Relaxed structures from a DFT study of Sc on Zr's site in ZrO2 (P21/c)

They can include metastable forms and reference structures, such as a clean host or a free molecule. Learned potentials proposed many of the starting structures, and made any amorphous part.

A periodic cell (O96ScZr47, charge -1), relaxed in HSE06:
144
Lattice="-4.2653 -10.3944 -5.2491 4.2653 -10.3944 5.2491 -11.1837 5.1972 5.2491" pbc="T T T"
Zr -3.376 -10.178 -3.718
O -4.94 -9.052 -2.743
O -4.482 -11.726 -2.496
O -4.474 -6.526 -2.511
O -2.598 -14.689 -1.836
O -7.757 -9.493 -1.834
O -2.613 -9.501 -1.833
O -2.601 -4.303 -1.843
Zr -6.051 -10.614 -1.523
Zr -6.038 -5.409 -1.506
Zr -3.811 -13.214 -1.099
Zr -8.955 -8.013 -1.094
Zr -3.82 -8 -1.09
O -2.098 -17.29 -0.789
O -7.249 -12.093 -0.79
O -2.101 -12.096 -0.785
O -12.403 -6.9 -0.791
O -7.267 -6.885 -0.785
O -2.095 -6.906 -0.796
O -0.232 -19.524 -0.118
O -5.374 -14.323 -0.12
O -0.224 -14.327 -0.124
O -10.53 -9.127 -0.123
O -5.382 -9.135 -0.12
O -0.223 -9.139 -0.122
O -10.532 -3.932 -0.122
O -5.412 -3.908 -0.143
O -0.227 -3.936 -0.124
O -4.918 -11.66 0.125
O -10.078 -6.459 0.124
O -4.932 -6.472 0.1
O -3.044 -13.893 0.79
O -8.196 -8.69 0.79
O -3.051 -8.696 0.788
O -13.352 -3.496 0.792
O -8.208 -3.49 0.795
O -3.052 -3.48 0.78
Zr -1.345 -17.964 1.102
Zr -6.493 -12.777 1.095
Zr -1.338 -12.774 1.104
Zr -11.644 -7.576 1.099
Zr -6.472 -7.555 1.097
Zr -1.353 -7.56 1.11
Zr -11.642 -2.38 1.099
Zr -6.468 -2.409 1.105
Zr -1.373 -2.394 1.093
Zr -4.249 -15.373 1.526
Zr 0.9 -15.37 1.525
Zr -9.395 -10.17 1.52
Zr -4.251 -10.174 1.525
Zr 0.895 -10.173 1.53
Zr -9.401 -4.976 1.53
Sc -4.235 -4.989 1.547
Zr 0.897 -4.979 1.528
Zr -4.253 0.222 1.526
O -2.544 -16.487 1.839
O -7.692 -11.291 1.835
O -2.545 -11.295 1.838
O -12.848 -6.094 1.834
O -7.704 -6.093 1.834
O -2.521 -6.103 1.844
O -7.688 -0.903 1.838
O -2.54 -0.881 1.833
O -5.825 -14.26 2.502
O -0.667 -14.262 2.498
O -10.966 -9.058 2.5
O -5.822 -9.071 2.498
O -0.673 -9.056 2.507
O -10.977 -3.862 2.503
O -5.847 -3.856 2.526
O -0.663 -3.861 2.504
O -5.823 1.335 2.503
O -5.367 -16.926 2.748
O -10.51 -11.729 2.746
O -5.365 -11.734 2.747
O -0.217 -11.729 2.749
O -10.52 -6.531 2.748
O -10.513 -1.337 2.747
O -5.352 -1.331 2.744
O -5.384 -6.554 2.752
O -0.19 -6.529 2.751
O -8.643 -14.697 3.418
O -3.498 -14.696 3.415
O -8.641 -9.5 3.415
O -3.492 -9.498 3.413
O 1.658 -9.495 3.417
O -8.65 -4.306 3.419
O -3.483 -4.292 3.43
O -8.64 0.893 3.418
Zr -6.933 -15.81 3.724
Zr -12.08 -10.612 3.721
Zr -6.931 -10.614 3.721
Zr -1.785 -10.62 3.728
Zr -12.091 -5.414 3.726
Zr -6.914 -5.408 3.706
Zr -1.807 -5.414 3.704
Zr -12.084 -0.222 3.724
Zr -6.93 -0.226 3.72
Zr -9.835 -8.009 4.15
Zr -4.698 -8.013 4.142
Zr -4.689 -2.839 4.131
Zr -9.844 -13.213 4.153
Zr -4.687 -13.213 4.153
Zr 0.453 -13.232 4.175
Zr 0.454 -8.009 4.151
Zr -9.844 -2.823 4.154
Zr -9.846 2.379 4.152
O -8.136 -12.099 4.458
O -2.992 -12.092 4.462
O 2.163 -12.092 4.453
O -8.132 -6.898 4.459
O -2.989 -6.905 4.465
O -8.136 -1.705 4.461
O -6.263 -9.129 5.124
O -1.115 -9.128 5.129
O -6.264 -3.934 5.138
O -10.953 -11.658 5.368
O -5.809 -11.657 5.372
O -0.656 -11.651 5.373
O -10.954 -6.465 5.375
O -5.802 -6.459 5.373
O -0.659 -6.462 5.373
O -10.954 -1.264 5.372
O -5.808 -1.259 5.37
O -10.956 3.932 5.37
O -9.079 -8.69 6.037
O -3.934 -8.693 6.042
O 1.214 -8.685 6.041
O -9.084 -3.491 6.045
O -3.937 -3.492 6.045
O -9.082 1.702 6.038
Zr -7.374 -7.572 6.344
Zr -2.228 -7.575 6.347
Zr -7.371 -2.377 6.346
Zr -5.125 -10.179 6.777
Zr -5.136 -4.974 6.775
O -8.574 -11.29 7.079
O -8.576 -6.089 7.083
O -3.43 -6.092 7.086
O -8.572 -0.891 7.083
O -6.701 -9.059 7.75
O -6.705 -3.86 7.757
O -6.249 -6.531 7.995
Zr -7.82 -5.419 8.977

A periodic cell (O96ScZr47, charge -1), relaxed in DD-r2SCAN (20.6% exact exchange):
144
Lattice="-4.2734 -10.3983 -5.2344 4.2734 -10.3983 5.2344 -11.1317 5.1992 5.2344" pbc="T T T"
Zr -3.382 -10.187 -3.708
O -4.944 -9.053 -2.729
O -4.472 -11.733 -2.496
O -4.463 -6.531 -2.511
O -2.615 -14.72 -1.81
O -7.76 -9.523 -1.808
O -2.631 -9.529 -1.807
O -2.618 -4.33 -1.817
Zr -6.037 -10.613 -1.519
Zr -6.025 -5.407 -1.502
Zr -3.806 -13.214 -1.096
Zr -8.935 -8.012 -1.091
Zr -3.813 -7.997 -1.087
O -2.077 -17.322 -0.809
O -7.213 -12.124 -0.81
O -2.08 -12.126 -0.805
O -12.352 -6.928 -0.81
O -7.23 -6.914 -0.806
O -2.074 -6.934 -0.816
O -0.239 -19.534 -0.112
O -5.367 -14.331 -0.114
O -0.231 -14.334 -0.117
O -10.508 -9.133 -0.116
O -5.374 -9.141 -0.114
O -0.231 -9.144 -0.115
O -10.51 -3.936 -0.115
O -5.402 -3.914 -0.135
O -0.234 -3.94 -0.117
O -4.896 -11.663 0.117
O -10.041 -6.459 0.117
O -4.91 -6.471 0.095
O -3.051 -13.873 0.809
O -8.187 -8.669 0.808
O -3.057 -8.675 0.807
O -13.328 -3.472 0.81
O -8.199 -3.467 0.813
O -3.059 -3.458 0.801
Zr -1.335 -17.976 1.099
Zr -6.469 -12.787 1.092
Zr -1.329 -12.784 1.101
Zr -11.605 -7.584 1.096
Zr -6.448 -7.563 1.094
Zr -1.344 -7.567 1.106
Zr -11.603 -2.386 1.095
Zr -6.445 -2.415 1.102
Zr -1.364 -2.401 1.091
Zr -4.233 -15.384 1.521
Zr 0.903 -15.381 1.52
Zr -9.363 -10.179 1.515
Zr -4.234 -10.183 1.52
Zr 0.897 -10.183 1.526
Zr -9.37 -4.983 1.525
Sc -4.221 -4.996 1.542
Zr 0.899 -4.986 1.524
Zr -4.236 0.216 1.521
O -2.511 -16.468 1.812
O -7.645 -11.27 1.807
O -2.512 -11.274 1.81
O -12.786 -6.071 1.808
O -7.658 -6.072 1.807
O -2.49 -6.079 1.816
O -7.642 -0.879 1.812
O -2.507 -0.856 1.805
O -5.806 -14.263 2.501
O -0.663 -14.265 2.497
O -10.933 -9.06 2.5
O -5.803 -9.072 2.498
O -0.669 -9.058 2.506
O -10.944 -3.862 2.502
O -5.827 -3.855 2.523
O -0.658 -3.861 2.503
O -5.804 1.337 2.503
O -5.334 -16.935 2.733
O -10.462 -11.736 2.732
O -5.331 -11.74 2.732
O -0.198 -11.737 2.736
O -5.349 -6.557 2.736
O -10.472 -6.535 2.734
O -0.172 -6.534 2.736
O -10.465 -1.34 2.733
O -5.32 -1.334 2.73
O -8.623 -14.728 3.429
O -3.492 -14.727 3.427
O -8.621 -9.529 3.427
O -3.487 -9.527 3.425
O 1.648 -9.524 3.429
O -8.628 -4.332 3.429
O -3.481 -4.322 3.444
O -8.62 0.869 3.429
Zr -6.898 -15.812 3.713
Zr -12.029 -10.611 3.71
Zr -6.896 -10.612 3.71
Zr -1.764 -10.618 3.718
Zr -12.041 -5.411 3.716
Zr -6.878 -5.405 3.695
Zr -1.787 -5.412 3.693
Zr -12.033 -0.217 3.713
Zr -6.895 -0.221 3.709
Zr -9.802 -13.213 4.141
Zr -4.659 -13.213 4.141
Zr -9.793 -8.007 4.138
Zr -4.67 -8.01 4.129
Zr 0.467 -8.007 4.139
Zr -9.801 -2.819 4.142
Zr -4.662 -2.834 4.12
Zr -9.804 2.385 4.14
Zr 0.466 -13.233 4.164
O -8.077 -12.129 4.423
O -2.948 -12.122 4.428
O 2.193 -12.123 4.419
O -8.074 -6.925 4.425
O -2.944 -6.935 4.43
O -8.078 -1.73 4.428
O -6.233 -9.135 5.116
O -1.099 -9.134 5.121
O -6.234 -3.938 5.129
O -10.893 -11.66 5.346
O -5.764 -11.659 5.35
O -10.894 -1.262 5.35
O -5.763 -1.258 5.348
O -10.897 3.935 5.348
O -0.627 -11.654 5.351
O -10.895 -6.465 5.353
O -5.757 -6.459 5.351
O -0.629 -6.462 5.351
O -9.048 -8.669 6.04
O -3.918 -8.671 6.047
O 1.216 -8.663 6.045
O -9.052 -3.469 6.049
O -3.921 -3.467 6.05
O -9.051 1.728 6.042
Zr -7.327 -7.58 6.326
Zr -2.195 -7.583 6.329
Zr -7.324 -2.384 6.328
Zr -5.086 -10.188 6.757
Zr -5.097 -4.982 6.756
O -8.504 -11.269 7.038
O -8.507 -6.067 7.042
O -3.375 -6.069 7.044
O -8.502 -0.867 7.041
O -6.66 -9.061 7.735
O -6.664 -3.86 7.741
O -6.192 -6.535 7.966
Zr -7.762 -5.417 8.952
